Calculated properties

Within DFT-r2SCAN, a near-interface O vacancy with 2 incorporated H atoms in an amorphous Al2O3/bixbyite In2O3(001) stack (4.7 Å into the bixbyite In2O3 from interface 1) (remark: one site in one model; not checked against measurements) is found to have an energy released on binding 2 free H atoms at constant charge +2 of 5.21 eV and a binding energy (positive if bound) relative to 2 free H atoms (Fermi level at the CBM of bixbyite In2O3) of 5.21 eV. Within HSE06 ΔSCF on r2SCAN geometries, a Ga atom (with a share of the trapped electrons; neighbours O at 1.85, 1.88 and 1.95 Å; nearest metal In at 2.53 Å; 1.6 Å from the defect) at an O vacancy holding one H (charge -1; as H on metal; the missing O was bonded to 1 In, 2 Ga and 1 Zn; nearest metals Ga at 1.6 Å, In at 1.8 Å, Ga at 2.1 Å, Zn at 2.6 Å and Zn at 3.6 Å) in amorphous indium gallium zinc oxide with an atomic ratio of In:Ga:Zn = 1:2:1 (remark: not checked against measurements; a learned potential made the glass; metals trap two of the electrons, and in HSE06 such forms are almost never as stable as charge +1; without the cell's charged background, about 0.2 eV higher per unit of positive charge) is found to have a Ga 2p core-level binding energy shift relative to the Ga average in the defect-free film of -1.00 eV. V_Ge at the perfect screw dislocation core in germanium [Fd-3m, No. 227] (Burgers vector 1/2⟨110⟩, line along ⟨110⟩, core structure: glide set, reconstructed with a double period, one defect per 16.1 Å of line) was studied in dielectric-dependent r2SCAN hybrid on r2SCAN geometries (remark: the same calculation in r2SCAN missed its lab check in Si; an electronic state is unsure; the clean core has a lower form), where its binding energy of the defect to the dislocation, positive for attraction, Fermi level 48% of the way from VBM to CBM, charge state 0 at the core vs -2 in the bulk equals 1.87 eV. Within PBE0-D3(BJ)//ωB97X-D3(BJ), the metathesis reaction WF6 + SiH2I2 → WF5I + SiH2FI in the gas phase (remark: not checked against measurements) is found to have a heat of reaction ΔH at 298 K of 7.6 kJ mol⁻¹. the reaction (Cp)* → cyclo[CCHCHCHCH]* + H* on Al/Ni-terminated NiAl(110) precovered with 12.8 Al per nm² (0.94 nm² cell) was studied in optB88-vdW//rev-vdW-DF2 (remark: the same calculation in rev-vdW-DF2 missed its lab check on clean surfaces' barriers), where its reverse activation energy relative to the separately adsorbed products equals 1.15 eV and its transition-state energy relative to that on the clean surface, both referenced to the gas phase equals 0.27 eV. Within scalar-relativistic MP2, an isolated system of one neutral sulfur atom and one neutral selenium atom (lowest electronic state found, relative to the separate atoms) (remark: not checked against measurements) is found to have a two-body interaction energy at 0.4 Å separation of 1980.5 eV, a two-body interaction energy at 0.45 Å separation of 1464.9 eV, a two-body interaction energy at 0.5 Å separation of 1092.8 eV, a two-body interaction energy at 0.6 Å separation of 602.4 eV, a two-body interaction energy at 0.7 Å separation of 353.4 eV and a two-body interaction energy at 0.8 Å separation of 221.8 eV. An H atom (neighbours Ga at 1.60 Å (which has 3 O), Ga at 1.98 Å (3 O); nearest O at 2.47 and 2.55 Å; H at 2.03 Å) at an O vacancy holding two H (charge 0; as two H on metals; the missing O was bonded to 3 Ga; nearest metals Ga at 1.8 Å, Ga at 2.0 Å, Ga at 2.4 Å, Ga at 2.8 Å and Zn at 3.2 Å) in amorphous indium gallium zinc oxide with an atomic ratio of In:Ga:Zn = 1:4:1 was studied in HSE06 on r2SCAN geometries (remark: such values missed their lab check, which had only other elements; a learned potential made the glass), where its ²H quadrupole coupling constant C_Q equals 0.072 MHz and its electric field gradient asymmetry parameter equals 0.34. Within r2SCAN+rVV10//rev-vdW-DF2, adsorbed NH3 on Pt(111) (remark: the same calculation in rev-vdW-DF2 missed its lab check) is found to have an adsorption energy E_ads (negative = bound) of -1.36 eV.